Task: estimate the non-SCC DFTB (tight binding) result for C3Si5 in R3m (+2% axial strain in the [0001] direction) (remark: doubtful: it relaxed to a cell whose proportions differ from the given one's by over 8%).
Answer: volume 15.1 A^3/atom

Task: estimate the MACE-MPA-0 (machine-learned potential) result for CaBi2O6 (calcium bismuth oxide) in P-31m.
Answer: volume 15.4 A^3/atom

Q: What does DFT-LDA give for Zn3CdO4 (zinc cadmium oxide) in Pm-3m?
A: The volume is 10.3 A^3/atom.

Q: What does r2SCAN meta-GGA give for CsC8 (cesium carbide) in P6/mmm?
A: The volume is 14.3 A^3/atom.